Computed values

DFT (PBEsol) run on Ti2Ag5 (No. 139), uniaxially strained by +1.5% along [100] finished: calculated band gap = 0.0 eV
r2SCAN+rVV10 run on CaAu3Ni2 (No. 191) finished: calculated band gap = 0.0 eV
evGW0@PBEsol run on Ti2N2S (No. 36), uniaxially strained by -1% along [001] (remark: doubtful: the step to a band edge, which was taken from another method's bands, may not hold here) finished: calculated band gap = 3.0 eV
hybrid DFT (HSE06) run on Ag2MnSeO6 (No. 146), 120° spin spiral finished: calculated band gap = 1.8 eV
vdW-DF-C09 run on Cd4Bi2O (No. 139) finished: calculated band gap = 0.0 eV
hybrid DFT (HSE06) run on Al2SiO5 (Pnnm), +1.8% shear strain between [100] and [001] finished: calculated band gap = 6.8 eV [measured: unstrained Al2SiO5 (andalusite, Pnnm): band gap 9.2 eV (300 K, normal-incidence specular reflectance)]
CAM-B3LYP run on MgVO3 (Cmcm) finished: calculated band gap = 7.6 eV
hybrid DFT (HSE06) run on BaCo2Si (P63/mmc), -3.6% biaxial strain in the (0001) plane, other dimensions held finished: calculated band gap = 0.0 eV
hybrid DFT (HSE06) run on Mg6GeO8 (Fm-3m), -0.8% biaxial strain in the (001) plane finished: calculated band gap = 6.3 eV
HSE06+D3 run on C22H14N2 (No. 14), external pressure of 4 GPa finished: calculated band gap = 2.7 eV
hybrid DFT (HSE06) run on ordered Sc0.6In0.2Ga0.2N (No. 44), -4.5% (001) biaxial strain finished: calculated band gap = 1.7 eV
DFT-LDA run on caesium hexafluoromanganate(IV) (No. 164), +2% (0001) biaxial strain finished: calculated band gap = 2.2 eV
B3LYP run on calcium metavanadate (No. 162), with the lattice vectors of SrV2O6 finished: calculated band gap = 3.4 eV
hybrid DFT (HSE06) run on ScMnO3 (No. 14) (remark: not the ground state) finished: calculated band gap = 2.2 eV
DFT (r2SCAN) run on PdSe2 (Pa-3), at 4 GPa finished: calculated band gap = 0.0 eV [measured: PdSe2 (orthorhombic, Pbca): band gap 0.4 eV (polycrystal, thermal gap, p-type)]
DFT-LDA run on ZnSnSCl2 (No. 63) finished: calculated band gap = 2.0 eV
r2SCAN+D4 run on Bi4As2Se3 (No. 164), uniaxially strained by -1.5% along [1-100] finished: calculated band gap = 0.6 eV
hybrid DFT (HSE06) run on ordered In0.125Ga0.375Al0.5As (No. 160), with the lattice vectors of InGa3Al4P8 finished: calculated band gap = 1.5 eV
hybrid DFT (HSE06) run on Zr2CoNiSi2 (No. 12) finished: calculated band gap = 0.0 eV
MVS run on Pd3Al (Fm-3m) finished: calculated band gap = 0.0 eV
hybrid DFT (HSE06) run on Ge3SeSTe (C2/c) finished: calculated band gap = 0.2 eV
hybrid DFT (HSE06) run on NiAsO2 (No. 1), opposite spins on successive (110) layers finished: calculated band gap = 1.9 eV
hybrid DFT (HSE06) run on CsTl2NbSe4 (I-42m) finished: calculated band gap = 3.0 eV
TASK run on AgNa4Cl5 (No. 71) finished: calculated band gap = 4.6 eV
HSEsol run on CaMgHg2Al2 (No. 164) finished: calculated band gap = 0.0 eV
hybrid DFT (HSE06) run on GdPt3Ge (No. 99), with the lattice vectors of ScPt3Ge finished: calculated band gap = 0.0 eV
hybrid DFT (HSE06) run on ordered Ag2Sn0.5Si0.5STe2 (No. 8), uniaxially strained by +1.2% along [010] finished: calculated band gap = 0.8 eV
r2SCAN+D3(BJ) run on C3H20N4Se10 (No. 42) finished: calculated band gap = 1.4 eV
DFT (PBEsol) run on GeSi2 (P6222) finished: calculated band gap = 0.0 eV
HSE12s run on KAgF2 (Pmma) finished: calculated band gap = 3.5 eV
vdW-DF3-opt2 run on ordered Ta1.5Nb0.5O5 (No. 8), -0.8% (001) biaxial strain finished: calculated band gap = 2.2 eV
hybrid DFT (HSE06) run on AgCo3CuAl3 (No. 99) finished: calculated band gap = 0.0 eV